First-principles data

ZrFe2Si2 (I4/mmm), no spin
functional: r²SCAN
average volume per atom: 13.6 A^3/atom

monoclinic Ba2Bi2O5 (P21/c)
functional: r²SCAN
magnetization M: 0.00 Bohr magnetons per atom

(211)-oriented tetragonal La16Si11Sb surface (P-4)
functional: r²SCAN
γ_surf: 0.96 J/m²

tetragonal Ni6InTe2 (I4mm)
functional: LDA
shear modulus: 55 GPa
E: 146 GPa